Calculated properties

With PBE+D3, we obtain for a two-dimensional crystal of In3Ga3S2Se4 (Cm) (number of layers: 1) an ionization energy of 5.91 eV.

With PET-MAD-S 1.6 (machine-learned potential), we obtain for the (11-20) surface of PtZnSn2 (P-3m1) (6.6 Å film) a specific surface energy of 0.90 J/m2.

With r2SCAN+D4, we obtain for the SrAlSi(11-20) surface (P-6m2) (10.6 Å thick film) a computed bandgap of 0.00 eV. In experiments on bulk SrAlSi (phase not stated), the band gap is 0 eV (a metal, no gap).

Calculations on the Hg_{Na} defect in ordered Na0.5Li0.5NbO3 (R3) (1/4 substitution) with PBEsol yield a ΔE_sub of 4.59 eV.

Calculations on the D022 vanadium trialuminide(100) surface (I4/mmm) (7.5 Å thick film) with vdW-DF yield a WF of 4.21 eV.

With PBEsol, we obtain for SnSi5C6 (P3m1) a computed largest E_g near the Fermi energy of 0.271 eV and a computed ε(lowest unoccupied) − ε(highest occupied) of 0.271 eV.

With LDA, we obtain for a (010) thin film of titanium digermanide (thickness ~11 Å, Si replacing the outermost Ge atoms) a density of electronic states g(E) within roughly 0.2 eV on either side of the Fermi level of 0.536 states/eV per atom.

Calculations on a (110) thin film of barium telluride (thickness ~10 Å, Sr replacing the outermost Ba atoms) with PBEsol yield an average distance from each atom to its closest neighbor of 3.268 Å, a geometric thickness (center to center of the outermost atoms) of 7.267 Å and a separation between a replacement atom and the closest atom in the rest of the thin film of 3.194 Å.

With PBEsol, we obtain for the PtCu2(010) surface (P2_1/m) (5.4 Å thick film) a density of electronic states g(E) within roughly 0.2 eV on either side of the Fermi level of 0.498 states/eV per atom.

Calculations on the (11-20) surface of Ga2AlAs3 (P3m1) (10.1 Å film) with PET-OMat-S (machine-learned potential) yield a specific surface energy of 0.61 J/m2.

Calculations on the Br_{S} defect in hexagonal zinc sulfide (1/18 substitution) with PBEsol yield a ΔE_sub of 2.09 eV.

Calculations on PtPdGeSi (Pmc2_1) with PBEsol yield a lattice parameter a of 3.582 Å, a b-axis length of 6.089 Å, a length of lattice vector c of 5.633 Å, a density ρ of 10.87 g/cc, an average distance from each atom to its closest neighbor of 2.458 Å and a minimum interatomic distance of 2.431 Å.

With PET-MAD-S 1.6 (machine-learned potential), we obtain for the tin disulfide(110) surface (I-42d) (13.6 Å thick film) a specific surface energy of 0.61 J/m2.

With r2SCAN, we obtain for Na2CdPb (F-43m) a density of electronic states g(E) within roughly 0.4 eV on either side of the Fermi level of 0.139 states/eV per atom.

Calculations on the ordered Mg0.75Hg0.25S0.25Te0.75(11-20) surface (P3m1) (11.1 Å thick film) with PET-MAD-S 1.6 (machine-learned potential) yield a specific surface energy of 0.25 J/m2.

With PBE, we obtain for tetragonal barium peroxide (I4/mmm) a computed minimum vertical band gap of 2.160 eV.

With PBEsol, we obtain for the lithium arsenide(11-20) surface (P6/mmm) (4.5 Å thick film) (remark: doubtful: it includes the strain energy of another functional's geometry) a specific surface energy of 0.45 J/m2.

With RPBE, we obtain for ordered Cd0.5Zn0.5Te (P-4m2) a conduction-band effective mass of 0.07 mₑ.

Calculations on TiTaC (Imma) with PBEsol yield a lattice parameter a of 6.165 Å, a b-axis length of 6.197 Å and a length of lattice vector c of 8.283 Å.

With PBEsol+U, we obtain for the ordered Mg0.5Zn0.5O(11-20) surface (P3m1) (9.8 Å thick film) (remark: doubtful: it includes the strain energy of another functional's geometry) a specific surface energy of 1.25 J/m2.

Calculations on the Ta_{W} defect in CrWN2 (Pmm2) (12.5% Ta substitution) with r2SCAN yield a density of electronic states g(E) within roughly 0.4 eV on either side of the Fermi level of 0.608 states/eV per atom.

With PBE, we obtain for Sc2TaNbO8 (C2) a directional harmonic mean hole mass ⟨1/m_h*⟩⁻¹ of 2.256 mₑ, an arithmetic mean of the Voigt and Reuss shear moduli of 54.00 GPa, a Young's modulus E in the Hill approximation of 144.6 GPa, an ω_max(Γ) of the simulation cell of 788.2 cm-1, a ΔH_mix relative to ScTaO4 (C2/c) and ScNbO4 (C2/c) of 0.371 meV atom⁻¹ and a ν_H of 0.339.

Calculations on Sb4AsTe4Br (Cm) with PBE+D3(BJ) yield an average interlayer spacing of 9.873 Å.

Calculations on the ordered Sn0.5Ge0.25Si0.25(11-20) surface (R3m) (H-capped slab of thickness 8.5 Å) with r2SCAN yield a computed bandgap of 0.99 eV.